DFT results

## rocksalt CrN, Sc dopant on a Cr site, site fraction 1/16
SevenNet-0 (machine-learned potential) results
remark: not the ground state
ΔE_sub: -2.89 eV

## ZrScN (P3m1, trigonal), C dopant on a N site, site fraction 1/9
SevenNet-0 (machine-learned potential) results
ΔE_sub: 1.96 eV

## CsBrF6 (R-3m), Cl substituting for Br, 1 in 4
DFT-r2SCAN results
ΔE_sub: 2.54 eV

## AgAu2RhMg4 (R-3m, rhombohedral), Sn dopant on a Mg site (next to 3 Ag, 4 Au, 6 Mg and 1 Rh), site fraction 1/16
optB88-vdW results
remark: doubtful: it includes the strain energy of another functional's geometry
ΔE_sub: 0.85 eV

## Cu2ZnGeTe4 (I-4), Sn substituting for Te, 1 in 16
DFT-HSE06 results
remark: doubtful: it includes the strain energy of another functional's geometry
ΔE_sub: 1.96 eV

## Al2Ga3InSb6 (P2, monoclinic), B dopant on a Ga site (6-fold site), site fraction 1/12
PET-MAD-S 1.6 (machine-learned potential) results
ΔE_sub: 1.93 eV

## AuPd2RhBa6 (R3, rhombohedral), Mn dopant on a Rh site, site fraction 1/4
MACE-MPA-0 (machine-learned potential) results
ΔE_sub: 1.91 eV

## Ru2ZrBa3O9 (P6_3/mmc, hexagonal), P dopant on an O site (next to 2 Ru), site fraction 1/18
DFT-r2SCAN results
ΔE_sub: 4.48 eV

## BaSr3O4 (Cmmm), Pb substituting for Ba, 1 in 4
optB88-vdW results
remark: doubtful: it includes the strain energy of another functional's geometry
ΔE_sub: 2.96 eV

## stannite SnCdCu2Se4, Ni dopant on a Cu site, site fraction 1/8
r2SCAN+rVV10 results
ΔE_sub: 0.55 eV

## Ni4Ti3As4 (I-42m, tetragonal), Sn dopant on an As site (site 2 of 2), site fraction 1/12
r2SCAN+rVV10 results
remark: doubtful: it includes the strain energy of another functional's geometry
ΔE_sub: 1.61 eV

## BiNbO4 (P-1), Hf substituting for Nb (site 2 of 2), 1 in 4
optPBE-vdW results
remark: doubtful: it includes the strain energy of another functional's geometry
ΔE_sub: -0.23 eV

## C15 Cr2Ta, Na dopant on a Cr site, site fraction 1/16
r2SCAN+rVV10 results
ΔE_sub: 4.68 eV

## Ag2PdCa3 (P4/mmm, tetragonal), Au dopant on a Pd site, site fraction 1/4
AM05 results
remark: doubtful: it includes the strain energy of another functional's geometry
ΔE_sub: 0.00 eV

## Bi2ScNaO6 (R3, rhombohedral), Te dopant on a Bi site (site 1 of 2), site fraction 1/8
DFT-PBEsol results
ΔE_sub: -0.61 eV

## InRbAs (C2/m, monoclinic), Pb dopant on an In site, site fraction 1/12
DFT-r2SCAN results
remark: doubtful
ΔE_sub: 0.94 eV